compound & case & functional & remark & ¹¹B isotropic HFCC [MHz] & ¹¹B anisotropic hyperfine constant b (A∥ = a + 2b) [MHz] & boron-11 quadrupole coupling constant (QCC) [MHz] & net unpaired spin inside the atomic Voronoi polyhedron [electrons] \\
\hline
zincblende BN & Mn-on-B substitution, charge 0, spin 2, about D2d symmetry, nucleus: B with 4 N at 1.50 to 1.58 Å, 2.63 Å from the atom with the most spin, mean of 4 alike & PBEsol on HSE06 geometries & the ground state is unsure & 2.91 & 1.23 & 0.29 & 0.020 \\